Relaxed structures from a DFT study of interstitial N near the interface of SiO2 on Si3N4

They can include metastable forms and reference structures, such as a clean host or a free molecule. Learned potentials proposed many of the starting structures, and made any amorphous part.

A periodic cell (H11N82O75Si97, charge +1), relaxed in r2SCAN:
265
Lattice="11.3 0 0 0 11.3 0 0.0291 0.0511 25.4063" pbc="T T T"
O 6.302 10.14 0.129
Si 6.873 8.622 0.237
N 1.796 6.466 0.327
Si 3.212 9.732 0.298
O 10.513 10.585 0.305
O 8.983 5.907 0.379
N 10.72 7.86 0.42
Si 9.636 2.246 0.664
O 4.987 5.93 0.792
N 4.187 8.366 0.806
O 11.087 2.942 0.922
N 1.673 9.264 0.863
Si 1.157 2.009 1.047
Si 6.115 4.803 1.076
N 3.774 11.147 1.081
N 8.304 3.091 1.263
Si 3.477 3.826 1.315
Si 5.507 10.911 1.27
Si 10.013 6.616 1.403
N 6.261 1.04 1.6
O 2.556 2.536 1.669
N 5.086 3.514 1.721
N 9.264 0.863 1.811
N 6.631 7.965 1.828
Si 1.531 6.129 1.948
Si 10.622 11.12 1.866
Si 7.774 1.589 2.049
N 11.207 5.506 1.989
N 0.676 0.878 2.208
N 2.719 4.962 2.329
N 7.108 5.277 2.427
Si 5.03 8.414 2.364
Si 1.303 9.187 2.559
Si 5.519 2.155 2.714
Si 8.037 3.884 2.769
N 10.98 9.765 2.842
N 5.206 10.053 2.793
Si 7.399 6.919 2.937
N 9.153 7.096 2.907
H 10.267 9.05 2.935
Si 3.757 11.018 2.874
N 1.48 7.538 3.064
N 7.082 2.542 3.393
Si 10.983 4.614 3.437
H 3.636 6.871 3.455
N 2.384 10.177 3.497
N 4.307 1.263 3.626
N 0.877 3.425 3.736
N 9.486 3.854 3.714
N 4.412 7.475 3.682
Si 0.707 1.692 3.816
Si 2.385 4.239 3.84
H 9.699 1.786 4.015
N 10.461 1.279 4.433
Si 9.67 6.719 4.54
N 11.169 5.989 4.637
N 6.837 7.331 4.589
N 2.422 5.665 4.729
Si 1.349 6.916 4.71
N 1.952 1.135 4.897
N 3.433 3.517 4.988
Si 3.522 1.853 5.096
Si 1.891 10.706 5.077
H 7.403 2.437 5.182
N 8.473 5.538 5.172
Si 5.242 7.178 5.151
Si 9.036 3.97 5.426
N 0.326 10.387 5.651
Si 10.279 0.288 5.75
N 8.053 2.683 5.941
Si 7.797 6.836 5.948
N 9.27 7.773 5.853
Si 3.305 4.974 5.958
N 4.866 5.653 6.028
N 1.85 7.696 6.204
N 3.078 10.134 6.217
H 10.903 4.921 6.31
N 8.914 10.668 6.254
H 5.556 10.655 6.398
N 5.064 8.252 6.55
N 10.21 4.241 6.611
N 4.177 1.524 6.676
Si 3.348 8.519 6.782
Si 9.298 9.079 6.895
Si 4.287 11.121 6.952
N 10.741 0.847 7.275
N 2.276 5.164 7.37
Si 5.791 5.26 7.445
N 7.004 6.543 7.416
Si 0.363 10.629 7.354
Si 7.461 2.478 7.534
N 6.06 3.534 7.645
Si 1.822 6.789 7.731
N 7.692 9.153 7.737
Si 7.972 10.889 7.725
N 6.792 0.861 7.906
Si 6.331 8.126 7.867
N 10.762 9.285 7.944
N 1.637 0.198 8.124
Si 4.67 2.539 8.081
Si 10.248 3.792 8.232
N 0.583 3.158 8.263
N 3.168 7.684 8.315
Si 0.534 1.484 8.371
N 8.924 2.713 8.482
Si 1.961 4.064 8.635
N 4.221 10.831 8.68
N 3.264 3.083 8.88
N 4.896 5.535 8.859
N 0.585 6.948 8.938
Si 5.66 0.363 9.229
N 8.88 11.156 9.16
Si 0.24 8.605 9.296
Si 4.291 7.011 9.449
Si 2.602 10.958 9.416
N 5.611 8.141 9.471
Si 9.4 1.457 9.559
N 10.214 4.863 9.568
H 5.262 4.974 9.621
N 5.096 1.851 9.705
N 11.088 1.257 9.925
N 1.7 9.54 9.86
H 9.351 4.864 10.092
N 1.7 4.82 10.172
Si 0.242 5.739 10.202
N 6.466 10.637 10.284
Si 3.57 2.294 10.419
N 2.414 0.987 10.65
Si 8.05 11.164 10.65
Si 5.858 9.14 10.849
N 8.417 1.572 10.945
N 10.903 8.687 10.884
N 3.845 6.505 11.041
H 8.791 7.054 11.034
Si 0.656 0.845 11.325
Si 2.918 5.024 11.365
Si 1.174 9.215 11.465
N 3.668 3.475 11.722
N 11.163 6.255 11.835
Si 9.967 7.547 11.763
O 7.033 8.744 11.934
N 4.458 9.199 11.913
N 8.708 10.751 12.206
Si 3.756 7.659 12.325
N 0.941 10.686 12.254
Si 9.087 1.164 12.439
N 2.029 8.029 12.418
N 10.781 1.606 12.5
O 2.223 5.423 12.793
O 5.596 4.77 12.931
Si 1.141 6.625 12.942
Si 7.441 9.944 12.999
N 6.097 11.085 13.028
Si 4.544 3.549 13.263
N 9.614 8.174 13.315
Si 4.605 10.278 13.317
H 10.195 8.983 13.519
O 3.247 11.15 13.529
O 5.462 2.275 13.59
O 8.097 1.624 13.674
N 4.651 7.083 13.758
Si 1.663 10.823 13.789
Si 6.004 5.99 13.918
O 7.455 6.771 13.898
Si 6.539 1.158 13.955
Si 0.079 2.068 14.005
O 1.221 3.183 14.215
O 0.896 0.722 14.513
O 0.812 6.92 14.514
Si 8.423 7.952 14.524
N 10.036 3.214 14.617
O 3.633 3.727 14.645
O 1.421 9.519 14.698
N 7.586 9.46 14.653
N 4.861 9.588 14.902
Si 4.509 7.962 15.244
O 6.177 5.19 15.329
O 10.278 2.043 15.371
Si 1.493 8.086 15.44
O 6.433 0.555 15.474
Si 2.276 3.298 15.456
Si 6.305 10.213 15.639
O 3.021 7.713 15.797
O 9.139 7.759 15.958
O 2.412 1.856 16.252
O 5.608 7.431 16.343
O 1.554 4.355 16.511
Si 6.313 6 16.72
O 10.489 5.76 16.854
O 0.794 8.244 16.881
Si 10.251 1.94 17.073
Si 9.3 6.789 17.24
O 0.106 0.894 17.333
O 8.734 1.538 17.252
O 7.809 6.124 17.337
O 6.181 9.99 17.253
Si 1.733 0.867 17.396
Si 0.241 4.69 17.448
O 1.998 10.549 17.488
O 10.639 3.353 17.64
O 5.45 5.157 17.756
Si 1.213 9.239 18.106
O 4.674 2.796 18.357
Si 7.919 1.806 18.627
O 7.257 3.276 18.603
Si 5.822 10.761 18.64
Si 5.773 3.931 18.738
O 9.671 7.516 18.655
O 11.094 9.717 18.735
O 4.364 0.154 18.762
O 6.794 0.718 18.782
O 2.268 1.571 18.751
O 0.609 5.152 18.933
Si 3.839 1.646 19.142
O 2.075 8.376 19.198
Si 9.979 8.853 19.543
O 9.037 1.525 19.749
O 8.562 9.592 19.771
O 6.029 9.822 19.948
O 5.711 4.612 20.191
O 3.825 6.555 20.216
Si 0.746 4.982 20.537
Si 2.502 7.468 20.495
O 3.952 2.125 20.676
O 1.847 3.809 20.725
Si 7.374 9.836 20.865
O 1.32 6.444 20.988
O 10.611 8.744 21.046
Si 4.825 5.613 21.1
Si 8.96 0.99 21.284
O 10.654 4.539 21.304
Si 3.141 3.243 21.518
O 7.659 11.32 21.512
O 10.238 0.064 21.612
O 2.895 8.473 21.714
O 3.983 4.547 21.995
O 5.794 6.535 21.979
O 7.29 8.7 22.015
O 8.945 2.406 22.073
Si 10.841 9.955 22.133
O 1.117 10.27 22.363
Si 10.043 3.544 22.479
O 2.663 2.436 22.808
Si 6.819 7.394 22.876
O 11.284 2.656 22.99
Si 2.191 9.214 22.956
O 8.098 6.473 23.276
O 10.122 9.45 23.485
Si 1.407 2.914 23.672
O 9.349 4.323 23.724
O 1.448 4.598 23.735
O 1.276 8.146 23.775
O 3.675 6.542 23.99
O 3.223 9.832 24.055
Si 8.329 5.357 24.442
N 6.115 7.778 24.392
Si 2.538 5.494 24.559
H 9.545 1.799 24.705
O 1.506 1.854 24.898
O 6.91 4.765 25.015
Si 4.699 7.166 25.123
Si 9.962 9.264 25.076
O 3.356 4.231 25.172
Si 1.075 7.985 25.366
O 8.446 8.884 25.358

A periodic cell (H11N82O75Si97, net moment 1 μB), relaxed in r2SCAN:
265
Lattice="11.3 0 0 0 11.3 0 0.0291 0.0511 25.4063" pbc="T T T"
O 6.301 10.16 0.135
Si 6.869 8.639 0.241
N 1.793 6.485 0.337
Si 3.214 9.745 0.303
O 10.498 10.605 0.324
O 9.019 5.9 0.359
N 10.718 7.881 0.429
Si 9.632 2.275 0.693
O 5 5.936 0.78
N 4.185 8.379 0.812
O 11.083 2.973 0.938
N 1.672 9.286 0.868
Si 1.151 2.038 1.056
Si 6.135 4.815 1.076
N 3.776 11.164 1.079
N 8.302 3.119 1.294
Si 3.483 3.846 1.317
Si 5.51 10.933 1.28
Si 10.014 6.628 1.411
N 6.272 1.059 1.615
O 2.56 2.554 1.659
N 5.094 3.53 1.714
N 9.265 0.89 1.831
N 6.629 7.984 1.828
Si 10.621 11.145 1.887
N 11.211 5.524 2.003
Si 1.532 6.148 1.961
Si 7.777 1.616 2.082
N 0.674 0.905 2.219
N 2.725 4.98 2.33
N 7.113 5.304 2.428
Si 5.031 8.435 2.374
Si 1.305 9.211 2.572
Si 5.521 2.178 2.722
Si 8.039 3.915 2.808
N 5.204 10.075 2.796
N 9.153 7.123 2.901
H 10.27 9.071 2.949
N 10.983 9.788 2.856
Si 3.754 11.041 2.88
Si 7.397 6.946 2.956
N 1.48 7.561 3.068
N 7.076 2.568 3.418
Si 10.985 4.634 3.458
H 3.63 6.903 3.477
N 2.38 10.205 3.508
N 4.306 1.288 3.622
N 0.887 3.447 3.74
N 9.495 3.866 3.74
N 4.409 7.506 3.691
Si 0.711 1.718 3.838
Si 2.392 4.264 3.848
H 9.725 1.879 4.115
N 10.473 1.308 4.475
Si 9.662 6.736 4.544
N 11.166 6.013 4.644
N 6.834 7.399 4.587
N 2.426 5.693 4.726
Si 1.346 6.94 4.721
N 1.966 1.164 4.902
N 3.443 3.547 4.992
Si 3.532 1.883 5.101
N 8.444 5.568 5.129
Si 1.894 10.739 5.101
H 7.43 2.454 5.236
Si 5.249 7.23 5.164
Si 9.038 4.031 5.465
N 0.335 10.444 5.694
Si 10.296 0.347 5.822
Si 7.793 6.864 5.935
N 9.276 7.797 5.857
N 8.093 2.707 5.978
Si 3.312 5.012 5.962
N 4.873 5.687 6.027
N 1.848 7.727 6.205
N 3.08 10.164 6.23
N 8.941 10.699 6.297
H 10.866 5 6.387
H 5.573 10.695 6.379
N 5.069 8.298 6.559
N 4.203 1.548 6.665
N 10.185 4.3 6.661
Si 3.354 8.546 6.793
Si 9.315 9.098 6.912
Si 4.306 11.142 6.948
N 10.746 0.87 7.37
N 2.268 5.196 7.363
Si 5.802 5.29 7.44
N 7.008 6.579 7.411
Si 0.375 10.664 7.403
Si 7.497 2.496 7.574
N 6.09 3.565 7.641
Si 1.814 6.82 7.738
N 7.713 9.179 7.771
Si 8.019 10.914 7.776
N 6.827 0.873 7.921
Si 6.333 8.164 7.866
N 10.782 9.303 7.968
Si 4.697 2.571 8.059
N 1.639 0.225 8.181
N 0.601 3.164 8.276
Si 10.267 3.791 8.254
N 3.157 7.712 8.317
Si 0.54 1.506 8.492
N 8.945 2.715 8.548
Si 1.966 4.077 8.617
N 4.237 10.849 8.671
N 3.287 3.113 8.847
N 4.901 5.563 8.853
N 0.585 6.982 8.958
Si 5.673 0.381 9.217
N 8.913 11.179 9.227
Si 0.26 8.64 9.331
Si 4.285 7.038 9.434
N 5.596 8.171 9.47
Si 2.626 10.988 9.452
N 10.227 4.868 9.587
H 5.254 4.995 9.616
Si 9.424 1.487 9.675
N 5.133 1.883 9.67
N 1.719 9.567 9.902
N 11.127 1.36 10.094
H 9.351 4.904 10.087
N 1.708 4.845 10.152
Si 0.243 5.757 10.198
N 6.44 10.65 10.301
Si 3.612 2.317 10.378
N 2.497 1.002 10.654
Si 8.022 11.164 10.674
N 10.908 8.738 10.92
Si 5.801 9.163 10.855
N 8.355 1.57 11.006
N 3.842 6.539 11.031
H 8.789 7.116 11.033
Si 2.934 5.053 11.319
Si 0.747 1.042 11.545
Si 1.173 9.282 11.499
N 3.773 3.557 11.619
N 11.143 6.271 11.833
Si 9.97 7.584 11.773
N 4.389 9.226 11.93
O 6.933 8.716 11.968
N 8.596 10.718 12.244
Si 3.728 7.668 12.323
N 0.99 10.745 12.329
N 2.003 8.027 12.426
Si 8.935 1.12 12.523
N 10.574 1.481 12.689
O 1.763 2.254 12.776
O 2.204 5.4 12.755
O 5.66 4.759 12.919
Si 1.13 6.615 12.926
Si 7.331 9.925 13.02
N 5.998 11.065 13.074
Si 4.559 3.569 13.181
N 9.613 8.191 13.34
Si 4.519 10.262 13.366
H 10.133 9.05 13.501
O 5.371 2.257 13.599
N 4.645 7.054 13.748
O 3.199 11.164 13.691
O 7.962 1.59 13.757
N 1.234 2.712 13.911
Si 6.017 5.984 13.911
O 7.468 6.765 13.922
Si 1.637 10.723 13.892
Si 6.42 1.13 14.011
Si 11.158 1.676 14.211
O 3.57 3.756 14.534
O 0.816 6.823 14.522
Si 8.411 7.971 14.539
O 1.52 9.358 14.71
N 7.52 9.447 14.672
O 0.673 0.39 14.777
N 4.789 9.524 14.936
O 10.273 2.34 15.343
Si 2.265 3.206 15.318
O 6.174 5.165 15.319
Si 4.486 7.89 15.256
O 6.285 0.519 15.525
Si 1.512 7.95 15.477
Si 6.227 10.169 15.665
O 3.029 7.541 15.852
O 9.117 7.792 15.985
O 2.406 1.8 16.156
O 1.357 4.21 16.263
O 5.616 7.396 16.343
Si 6.32 5.968 16.711
O 10.473 5.764 16.808
Si 10.217 2.02 16.926
O 0.801 8.185 16.903
O 8.726 1.514 17.184
Si 9.293 6.788 17.236
O 0.077 0.994 17.338
O 7.816 6.098 17.329
O 6.14 9.931 17.279
Si 1.683 0.873 17.352
Si 0.174 4.631 17.371
O 1.943 10.555 17.459
O 10.515 3.381 17.708
O 5.465 5.123 17.751
Si 1.203 9.23 18.093
O 4.698 2.778 18.36
Si 7.945 1.767 18.569
O 7.28 3.244 18.599
Si 5.813 10.747 18.644
O 6.798 0.695 18.74
O 2.281 1.595 18.673
Si 5.804 3.905 18.74
O 9.672 7.485 18.667
O 11.08 9.691 18.725
O 4.354 0.137 18.768
O 0.715 5.102 18.809
Si 3.835 1.636 19.12
O 2.103 8.41 19.189
Si 9.972 8.833 19.546
O 9.047 1.472 19.704
O 8.551 9.566 19.767
O 6.021 9.829 19.967
O 5.738 4.61 20.185
O 3.842 6.558 20.2
Si 0.762 4.963 20.434
Si 2.511 7.468 20.468
O 3.924 2.102 20.662
O 1.857 3.801 20.688
O 1.311 6.434 20.889
Si 7.374 9.838 20.868
Si 4.84 5.612 21.085
O 10.604 8.741 21.05
Si 8.975 0.987 21.247
O 10.665 4.532 21.206
Si 3.138 3.24 21.501
O 7.673 11.321 21.504
O 10.251 0.065 21.602
O 2.884 8.442 21.717
O 8.963 2.417 22.012
O 3.988 4.543 21.966
O 5.797 6.535 21.978
O 7.285 8.71 22.021
Si 10.846 9.957 22.132
O 1.127 10.261 22.348
Si 10.052 3.565 22.413
O 2.658 2.46 22.806
Si 6.812 7.405 22.883
O 11.291 2.693 22.953
Si 2.192 9.203 22.957
O 8.1 6.499 23.277
O 10.135 9.472 23.495
Si 1.4 2.945 23.668
O 9.349 4.352 23.651
O 1.445 4.628 23.731
O 1.268 8.15 23.783
O 3.671 6.559 23.994
O 3.223 9.829 24.053
Si 8.347 5.368 24.427
N 6.107 7.798 24.391
Si 2.533 5.516 24.569
H 9.538 1.846 24.725
O 1.48 1.889 24.896
O 6.931 4.776 25.008
Si 4.697 7.18 25.129
Si 9.959 9.283 25.088
O 3.35 4.25 25.173
O 8.44 8.894 25.341
Si 1.072 8.004 25.379

A periodic cell (H11N82O75Si97, charge -2, net moment 1 μB), relaxed in r2SCAN:
265
Lattice="11.3 0 0 0 11.3 0 0.0291 0.0511 25.4063" pbc="T T T"
O 6.296 10.133 0.107
Si 6.849 8.605 0.226
N 1.775 6.465 0.345
Si 3.201 9.709 0.262
O 10.47 10.587 0.332
O 8.954 5.932 0.373
N 10.694 7.866 0.439
Si 9.63 2.263 0.706
O 4.961 5.929 0.826
N 4.174 8.363 0.813
N 1.659 9.268 0.846
O 11.091 2.95 0.929
N 3.776 11.138 1.027
Si 1.152 2.006 1.06
Si 6.098 4.814 1.132
Si 5.511 10.925 1.245
N 8.314 3.118 1.318
Si 3.466 3.825 1.332
Si 9.99 6.618 1.42
N 6.273 1.054 1.593
O 2.557 2.525 1.669
N 5.075 3.52 1.746
N 9.259 0.877 1.842
N 6.623 7.963 1.823
Si 10.612 11.13 1.896
N 11.19 5.511 2.005
Si 1.516 6.137 1.971
Si 7.776 1.609 2.087
N 0.672 0.881 2.219
N 2.698 4.958 2.331
Si 5.03 8.429 2.376
N 7.101 5.291 2.466
Si 1.309 9.2 2.56
Si 5.523 2.158 2.725
Si 8.04 3.902 2.839
N 10.985 9.766 2.847
N 5.21 10.076 2.762
Si 3.755 11.033 2.845
N 9.153 7.12 2.908
H 10.277 9.046 2.947
Si 7.401 6.943 2.971
N 1.491 7.553 3.065
N 7.074 2.546 3.427
Si 10.986 4.629 3.475
H 3.642 6.921 3.528
N 2.393 10.199 3.474
N 4.308 1.269 3.602
N 4.433 7.52 3.716
Si 0.721 1.7 3.845
N 0.886 3.436 3.753
N 9.499 3.861 3.764
Si 2.392 4.257 3.864
H 9.744 1.889 4.152
N 10.48 1.268 4.451
N 11.189 6.021 4.643
Si 9.681 6.744 4.554
N 6.864 7.412 4.59
N 2.457 5.694 4.723
Si 1.38 6.945 4.736
N 1.994 1.156 4.888
N 3.467 3.545 4.98
Si 3.559 1.879 5.097
N 8.465 5.576 5.139
Si 1.945 10.725 5.09
Si 5.29 7.248 5.193
H 7.476 2.429 5.312
Si 9.065 4.044 5.503
N 0.382 10.402 5.649
Si 10.327 0.31 5.807
Si 7.824 6.88 5.947
N 9.3 7.813 5.854
N 8.165 2.699 6.018
Si 3.361 5.018 5.958
N 4.923 5.695 6.033
N 1.913 7.734 6.204
N 3.187 10.162 6.163
H 5.71 10.743 6.175
N 8.981 10.696 6.352
H 10.855 5.064 6.451
N 4.292 1.549 6.623
N 5.147 8.323 6.579
N 10.198 4.336 6.7
Si 3.427 8.558 6.797
Si 4.472 11.131 6.843
Si 9.348 9.1 6.936
N 10.82 0.854 7.311
N 2.332 5.2 7.349
N 7.056 6.601 7.424
Si 0.431 10.645 7.364
Si 5.863 5.299 7.461
Si 7.599 2.484 7.639
N 6.176 3.578 7.636
Si 1.885 6.82 7.744
N 6.926 0.863 7.927
Si 6.407 8.189 7.926
N 7.8 9.184 7.853
N 10.822 9.305 7.946
Si 8.149 10.93 7.925
Si 4.774 2.579 8.038
N 1.733 0.196 8.08
N 0.677 3.157 8.216
Si 10.333 3.77 8.281
N 3.236 7.709 8.311
Si 0.611 1.487 8.424
N 9.046 2.674 8.609
Si 2.027 4.08 8.609
N 4.41 10.795 8.55
N 3.366 3.132 8.827
N 4.977 5.592 8.874
N 0.612 6.98 8.906
Si 5.781 0.385 9.218
Si 0.305 8.637 9.302
Si 2.779 10.896 9.29
N 8.957 11.234 9.406
Si 4.358 7.065 9.471
N 5.667 8.212 9.521
N 5.23 1.901 9.616
N 10.271 4.879 9.586
H 5.295 5.001 9.635
N 1.788 9.539 9.824
Si 9.564 1.516 9.868
N 11.281 1.293 10.01
N 1.771 4.904 10.101
Si 0.286 5.776 10.179
H 9.554 4.643 10.261
Si 3.723 2.325 10.36
N 6.52 10.745 10.394
N 2.787 0.862 10.464
Si 8.105 0.045 10.922
N 10.947 8.755 10.878
Si 5.882 9.238 10.915
N 3.882 6.555 11.044
H 8.817 7.152 10.963
Si 1.207 1.05 11.247
N 8.591 1.665 11.245
Si 2.955 5.055 11.314
Si 1.213 9.322 11.445
N 3.797 3.565 11.608
Si 9.975 7.621 11.738
N 11.167 6.314 11.791
N 4.434 9.23 11.941
O 7.02 8.841 12.027
N 0.997 10.827 12.148
N 1.45 2.334 12.209
Si 3.741 7.691 12.332
N 2.026 8.089 12.423
N 8.599 10.934 12.539
O 2.22 5.467 12.726
Si 1.134 6.668 12.898
O 10.178 2.458 13.018
Si 8.939 1.375 13.095
O 5.51 4.692 13.094
Si 7.323 10.042 13.137
N 5.931 11.114 13.123
Si 4.321 3.564 13.303
N 9.543 8.211 13.298
Si 4.468 10.284 13.378
Si 0.423 2.33 13.457
H 10.052 9.069 13.506
O 3.127 11.139 13.648
O 7.516 2.013 13.686
O 4.925 2.159 13.764
N 4.585 7.08 13.798
Si 1.502 10.971 13.754
O 7.384 6.748 13.884
Si 5.93 5.975 13.976
Si 6.185 1.222 14.057
O 0.69 0.918 14.361
O 0.714 6.971 14.447
O 0.756 3.476 14.549
Si 8.334 7.956 14.496
O 3.339 3.881 14.619
O 1.147 9.642 14.636
N 7.436 9.416 14.738
N 9.508 0.925 14.845
N 4.737 9.579 14.961
Si 4.365 7.966 15.268
Si 1.313 8.198 15.35
O 6.13 5.253 15.425
Si 2.042 3.41 15.511
O 6.216 0.544 15.562
O 2.835 7.816 15.732
Si 6.176 10.199 15.694
O 9.053 7.725 15.931
O 2.292 1.909 16.175
Si 9.957 1.638 16.325
O 5.369 7.431 16.455
O 10.309 3.224 16.639
O 1.464 4.382 16.73
Si 6.18 6.06 16.807
O 0.618 8.322 16.808
O 10.333 5.745 16.904
O 11.234 0.949 17.105
O 8.601 1.414 17.194
Si 11.195 4.42 17.247
Si 9.188 6.812 17.248
Si 1.528 0.93 17.266
O 6.1 9.967 17.319
O 1.862 10.608 17.415
O 7.66 6.257 17.451
O 5.361 5.149 17.825
Si 1.102 9.295 18.018
O 4.597 2.767 18.335
Si 7.892 1.768 18.559
O 7.2 3.246 18.574
O 2.129 1.571 18.652
Si 5.714 3.878 18.734
O 9.616 7.546 18.653
Si 5.741 10.783 18.67
O 4.263 0.14 18.768
O 11.026 9.759 18.758
O 6.716 0.731 18.856
O 11.26 4.438 18.879
Si 3.691 1.631 19.062
O 2.007 8.397 19.075
Si 9.917 8.872 19.536
O 8.959 1.53 19.757
O 8.489 9.589 19.785
O 5.939 9.838 19.992
O 3.716 6.505 20.134
O 5.631 4.542 20.213
Si 2.333 7.37 20.304
Si 0.476 4.781 20.355
O 1.094 6.303 20.483
O 3.782 2.107 20.611
O 1.671 3.743 20.683
Si 7.3 9.82 20.873
Si 4.714 5.583 21.046
O 10.543 8.743 21.049
Si 8.894 0.97 21.267
O 10.512 4.51 21.38
Si 2.989 3.226 21.452
O 10.197 0.065 21.604
O 2.643 8.27 21.643
O 7.617 11.279 21.556
O 3.814 4.549 21.926
O 5.67 6.513 21.956
O 7.216 8.651 22.002
O 8.866 2.349 22.127
Si 10.793 9.957 22.123
O 1.081 10.231 22.358
Si 9.946 3.496 22.532
O 2.57 2.437 22.777
Si 6.731 7.345 22.853
Si 2.107 9.106 22.912
O 11.208 2.64 23.049
O 8.001 6.404 23.253
O 10.099 9.469 23.497
Si 1.348 2.908 23.688
O 9.27 4.276 23.784
O 1.4 4.588 23.778
O 1.186 8.088 23.779
O 3.644 6.523 24.011
O 3.185 9.706 24
N 6.074 7.753 24.388
Si 8.272 5.346 24.468
Si 2.506 5.479 24.585
H 9.515 1.807 24.753
O 1.495 1.846 24.907
O 6.868 4.756 25.062
Si 4.668 7.15 25.145
Si 9.937 9.267 25.087
O 3.344 4.224 25.184
O 8.419 8.86 25.324
Si 1.043 7.977 25.381
